Calculated properties

Ca3SeC3(11-20) surface in P-6m2 (film thickness 10.1 Å) was studied in DFT (PBEsol), where its surface energy per unit area equals 0.9 J/m^2.
Within hybrid DFT (HSE06), V4CrCo(1 1 0) surface in P4/mmm (film thickness 8.2 Å) (remark: doubtful: it includes the strain energy of another functional's geometry) is found to have a surface energy per unit area of 3.0 J/m^2.
Within DFT (PBEsol), Co2PtNi4(0 1 0) surface in Imm2 (film thickness 8.7 Å) is found to have a surface energy per unit area of 2.7 J/m^2.
Within HISS, the (110) surface of TiVO4 in I41md (11.4 Å film) (remark: doubtful: it includes the strain energy of another functional's geometry) is found to have a surface energy per unit area of 0.8 J/m^2.
Within DFT-LDA, AgAl4(1 0 1) surface in I4/mmm (film thickness 11.4 Å) (remark: doubtful: it includes the strain energy of another functional's geometry) is found to have a surface energy per unit area of 1.2 J/m^2.
Within DFT (PBEsol), ScZr4Ru5(1 1 0) surface in P4/mmm (film thickness 6.8 Å) is found to have a surface energy per unit area of 2.4 J/m^2.
GaAl4PSb4(1 0 0) surface in Imm2 (film thickness 4.3 Å) was studied in WC (remark: doubtful: it includes the strain energy of another functional's geometry), where its surface energy per unit area equals 0.6 J/m^2.
ScTaO4(1 0 0) surface in Pmn2_1 (film thickness 7.8 Å) was studied in SevenNet-0+D3(BJ) (machine-learned potential), where its surface energy per unit area equals 0.6 J/m^2.
The (100) surface of LaIrRhSb2 in P4/nmm (9.1 Å film) was studied in vdW-DF-cx (remark: doubtful: it includes the strain energy of another functional's geometry), where its surface energy per unit area equals 1.2 J/m^2.
The (001) surface of V2Al3 in P4132 (8.3 Å film) was studied in HSEsol (remark: doubtful: it includes the strain energy of another functional's geometry), where its surface energy per unit area equals 1.9 J/m^2.
Within DFT (r2SCAN), the (010) surface of SrO2 in C2/c (3.8 Å film) is found to have a surface energy per unit area of 0.9 J/m^2.
The (100) surface of Ta2Mo in C2/m (4.0 Å film) was studied in hybrid DFT (HSE06) (remark: doubtful: it includes the strain energy of another functional's geometry), where its surface energy per unit area equals 3.2 J/m^2.
Within DFT (r2SCAN), Ni6In2SnSb(11-20) surface in P-6m2 (film thickness 6.2 Å) is found to have a surface energy per unit area of 1.2 J/m^2.
Within PBEsol+D3, Ca2LuSbO6(11-20) surface in R-3 (film thickness 5.7 Å) (remark: doubtful: it includes the strain energy of another functional's geometry) is found to have a surface energy per unit area of 1.5 J/m^2.
Within TM, the (101) surface of Z-phase TaCrN in P4/nmm (11.1 Å film) (remark: doubtful: it includes the strain energy of another functional's geometry) is found to have a surface energy per unit area of 4.0 J/m^2.
Ta2NbC3(0 0 1) surface in Cmcm (film thickness 4.4 Å) was studied in DFT-LDA (remark: doubtful: it includes the strain energy of another functional's geometry), where its surface energy per unit area equals 2.3 J/m^2.
Within BLYP, Ba4TeI4(0 0 1) surface in C2/m (film thickness 10.3 Å) (remark: doubtful: it includes the strain energy of another functional's geometry) is found to have a surface energy per unit area of 0.1 J/m^2.
The (101) surface of Sc5IrNi4 in P4/mmm (9.2 Å film) was studied in MACE-MPA-0 (machine-learned potential), where its surface energy per unit area equals 1.7 J/m^2.
Within SOGGA, NiAl4(1 1 0) surface in I4/mmm (film thickness 3.9 Å) is found to have a surface energy per unit area of 1.6 J/m^2.
Within hybrid DFT (HSE06), NbInS2(11-20) surface in P-6m2 (film thickness 8.2 Å) (remark: doubtful: it includes the strain energy of another functional's geometry) is found to have a surface energy per unit area of 1.2 J/m^2.
Within DFT-LDA, wurtzite-derived ZnTiN2(0 1 0) surface (film thickness 9.7 Å) (remark: doubtful: it includes the strain energy of another functional's geometry) is found to have a surface energy per unit area of 1.9 J/m^2.
Within LDA (VWN), TaPd(1 1 0) surface in P4/mmm (film thickness 3.9 Å) (remark: doubtful: it includes the strain energy of another functional's geometry) is found to have a surface energy per unit area of 2.7 J/m^2.
Within DFT (r2SCAN), AgCuAl(1 0 0) surface in P2_1/m (film thickness 8.2 Å) is found to have a surface energy per unit area of 1.2 J/m^2.
Pt3Cu4(1 0 0) surface in C2/m (film thickness 15.6 Å) was studied in EAM (force field), where its surface energy per unit area equals 2.3 J/m^2.
Ti5Ni3(1 1 0) surface in P4/mmm (film thickness 4.2 Å) was studied in DFT (r2SCAN), where its surface energy per unit area equals 1.9 J/m^2.
Within vdW-DF3-opt2, Zr3GaN(1 1 0) surface in Cmcm (film thickness 12.9 Å) (remark: doubtful: it includes the strain energy of another functional's geometry) is found to have a surface energy per unit area of 2.3 J/m^2.
NiPtBi2(11-20) surface in P-3m1 (film thickness 10.7 Å) was studied in vdW-DF-C09, where its surface energy per unit area equals 1.1 J/m^2.
Zr2Zn3(0 0 1) surface in Cmcm (film thickness 4.2 Å) was studied in r²SCAN+SOC (remark: doubtful: it includes the strain energy of another functional's geometry), where its surface energy per unit area equals 1.6 J/m^2.
Within HSE12, Rb3TaSe2Po2(1 1 0) surface in Fmm2 (film thickness 17.0 Å) (remark: doubtful: it includes the strain energy of another functional's geometry) is found to have a surface energy per unit area of 0.1 J/m^2.
Within DFT (r2SCAN), CrRh2(0 0 1) surface in I4_1/amd (film thickness 22.6 Å) (remark: doubtful: it includes the strain energy of another functional's geometry) is found to have a surface energy per unit area of 2.4 J/m^2.
Within DFT-LDA, Sc2C(10-10) surface in P-3m1 (film thickness 11.4 Å) (remark: doubtful: it includes the strain energy of another functional's geometry) is found to have a surface energy per unit area of 1.9 J/m^2.
ZrPd2In(1 1 0) surface in Fm-3m (film thickness 9.2 Å) was studied in PET-OMAD-S (machine-learned potential), where its surface energy per unit area equals 1.4 J/m^2.